Calculated properties

Na4HgAs2 (R-3m); GGA-PBEsol; ΔEf: -0.38 eV/atom
α-GeTe, 3 GPa; PBE0 (remark: doubtful: the step to a band edge, which was taken from another method's bands, may not hold here); theoretical band gap: 0.99 eV [measured: GeTe (R3m) at ambient pressure: optical gap = 0.8 eV (crystalline, approximate absorption edge, probably Burstein-shifted above the true gap)]
baddeleyite-type TiO2 (No. 14); LDA; CBM effective mass: 1.83 m0 [measured: TiO2 (anatase, I41/amd): electron mass = 1 m_e (approximate)]
HfSe2 (No. 137); GGA-PBE; volumetric mass density: 7.797 g/cm3; ⟨dNN⟩: 2.671 Å; lattice parameter a: 4.607 Å; c: 6.751 Å; average Hf-site bond length (4 nearest neighbors): 2.671 Å [measured: HfSe2 (P-3m1): density = 7.46 g/cm³]
Sn2Pb3Si3 (No. 156); GGA-PBE (remark: doubtful); mean density of states in a window of roughly ±0.2 eV centred on EF: 0.329 states/eV per atom
ordered Sn0.125Si0.875 (No. 115); r²SCAN; volumetric mass density: 3.016 g/cm3; ⟨dNN⟩: 2.394 Å; lattice parameter a: 3.936 Å; c: 11.21 Å; average Sn-site bond length (4 nearest neighbors): 2.543 Å
ordered MgS0.875Se0.125 (No. 156); GGA-PBE; theoretical lowest direct band-gap energy E_dir: 2.803 eV
Li2PbNAs (No. 123), ε_biax = -1% in the (001) plane; MACE-MPA-0 (machine-learned potential); lowest q = 0 optical phonon frequency ν_opt (minus sign if imaginary): -63.06 cm⁻¹